formula	space group	case	theory	remark	result
Zn4SSe2Te (11-20)	No. 160	8.0 Å film	MACE-MPA-0 (machine-learned potential)	-	surface energy 0.23 J/m2
BiSbSeTe2	No. 160	ultrathin sheet, 1 layer	rSCAN	-	hole mass (harmonic mean over directions) 0.437 m_e
Ga4Au3Sr	No. 123	-	PBEsol	-	computed band gap 0.00 eV
Nb2TiN3	No. 187	neutral V_Ti defect, 48-atom cell, from the pure elements	PBEsol	-	formation energy 3.40 eV
TlAgO2 (11-20)	No. 166	5.1 Å film	LDA	-	electron affinity 5.43 eV
IrBaO2	No. 63	-	PBEsol	-	computed band gap 0.00 eV
Na2AuCoO4	Amm2	-	HSE06	not the ground state	computed widest gap near the Fermi level 3.004 eV; computed gap between filled and empty levels 3.004 eV; largest spin moment on one atom 1.795 μB
Ni3K2Se4 (010)	No. 70	7.8 Å film	HSE06	-	computed band gap 0.00 eV
Ca5Pd4Ag	P4/mmm	(101) surface, 10.3 Å film	r2SCAN	-	density of states within about 0.2 eV of the Fermi level 0.445 states/eV per atom
SiTe	No. 166	-	BEEF-vdW	doubtful	density of states within about 0.4 eV of the Fermi level 0.254 states/eV per atom
RhNaS2 (11-20)	No. 164	10.8 Å film	HSE12s	-	ionization energy 5.42 eV
LaTi2O6	I-42m	-	PBEsol	-	density of states within about 0.4 eV of the Fermi level 0.522 states/eV per atom
K2AuAgO4	Amm2	(010) surface, 10.7 Å film	PBEsol	-	surface energy 0.21 J/m2
Sr2ZnPBi	P21/m	-	r2SCAN+SOC	doubtful	mean electron effective mass 0.52 m_e
Sc3AuAl2	-	(110) film, about 10 Å thick	HSE06	-	computed band gap 0.00 eV
Fe6MnGe6 (10-11)	No. 191	3.8 Å film	MACE-MPA-0 (machine-learned potential)	-	surface energy 1.29 J/m2
PtRb2H6	No. 225	-	r2SCAN	-	lattice constant a 8.496 Å
PdCo3	-	(0001) thin film, about 8 Å thick, with W for the outermost Pd	PBEsol	-	net magnetic moment 0.93 μB/atom
La2RuZn3	R-3m	-	r2SCAN	-	lattice constant a 5.417 Å; lattice constant c 14.03 Å
Al2Rh3Mo (110)	No. 123	8.1 Å film	HSE06	-	work function 4.65 eV
HgCd5Se4Te2	No. 156	neutral O_i defect, 36-atom cell, from the pure elements	MACE-MPA-0 (machine-learned potential)	-	formation energy -0.33 eV
AgBr	-	(110) thin film, about 14 Å thick, with Cs for the outermost Ag	PBEsol	-	work function 6.63 eV
HfSn2SiO6	No. 146	ultrathin sheet, 2 layers	rVV10	doubtful	ionization energy 5.00 eV
Mo2S3Te	No. 26	ultrathin sheet, 2 layers	sX-LDA	-	computed smallest direct gap 0.782 eV
Ni3CoSc4 (110)	No. 123	6.6 Å film	r2SCAN	-	computed band gap 0.00 eV
Tl2CrFCl3	Immm	-	HISS	-	net magnetic moment 0.57 μB/atom
LaAu	Pnma	-	PET-MAD-S 1.6 (machine-learned potential)	-	volume 27.5 Å³/atom
Zr4NbCN4	R-3m	neutral B interstitial, 30-atom cell, from the pure elements	TM	doubtful: it includes the strain energy of another functional's geometry	formation energy 3.88 eV
NiCuLaGe2 (100)	No. 119	8.3 Å film	WC	doubtful	density of states within about 0.2 eV of the Fermi level 0.718 states/eV per atom
CsCl-type CuGd (110)	-	12.2 Å film	r2SCAN	-	surface energy 1.06 J/m2
AgKRbP	No. 38	Na_Rb defect, 1 in 8	PBEsol	-	substitution energy 0.11 eV
InSc4S2	No. 11	Se_S defect, 1 in 8	r2SCAN	-	substitution energy 0.84 eV